DFT results

According to LAK on r2SCAN geometries, a Zn atom (with a share of the trapped electrons; neighbours O at 2.05, 2.07 and 2.12 Å; nearest metal Zn at 2.38 Å; 1.41 Å from the defect) at an O vacancy with one H 4.0 Å away (charge -1; as H on metal; the missing O was bonded to 1 Ga and 2 Zn; the metals nearest to the vacant site are Zn at 1.4 Å, Zn at 1.7 Å, Ga at 2.1 Å, Ga at 3.1 Å and Zn at 3.2 Å) in amorphous Ga-Zn oxide (Ga:Zn = 1:2) (remark: such values missed their lab check; a learned potential made the glass; metals trap two of the electrons, and in HSE06 such forms are almost never as stable as charge +1) has a ⁶⁷Zn quadrupole coupling C_Q (eQV_zz/h) of 14.9 MHz and a quadrupole asymmetry parameter η of 0.36.